| crystal | symmetry | case | functional | remark | result |
|---|---|---|---|---|---|
| Na2SrSnSe4 | I-42m, No. 121 | - | DFT-r2SCAN | - | atomic volume 29.0 A^3/atom |
| Nb2MnIn | P4/mmm | -1.5% biaxial strain in the (001) plane | DFT-r2SCAN | - | density of states within about 0.2 eV of the Fermi energy 0.672 states/eV per atom; mean Fermi velocity ⟨vF⟩ 3.973 10⁵ m/s; strain energy 8.738 meV per atom; average in-plane stress (tensile positive) -5.522 GPa |
| LuAgO2 | P6_3/mmc, No. 194 | - | WC | - | effective mass of electrons 0.49 m_0 |
| CdMoN2 | P6_3mc, No. 186 | - | DFT-r2SCAN | - | unit cell dimension a 2.968 Å; lattice parameter c 12.60 Å; mass per unit volume 8.170 g/cc; average distance from each atom to its closest neighbor 2.110 Å; distance from molybdenum to the closest atom in its first coordination shell 2.078 Å; longest Mo–neighbour distance in the first coordination sphere 2.126 Å |
| Ag2ScTlS4 | I-4, No. 82 | - | PET-OMat-S (machine-learned potential) | without LO-TO splitting | highest Γ-point phonon frequency 322 1/cm |
| Y4S3O4 | Amm2, No. 38 | pressure: 4.5 GPa | SCAN | - | calculated direct gap Eg,dir 2.597 eV |
| PbGe2Si3N8 | Pm, No. 6 | - | SCAN | - | effective mass of electrons 0.44 m_0 |
| Pd2CuGe | Fm-3m | - | AM05 | - | density of states within about 0.2 eV of the Fermi energy 0.475 states/eV per atom; mean Fermi velocity ⟨vF⟩ 7.120 10⁵ m/s |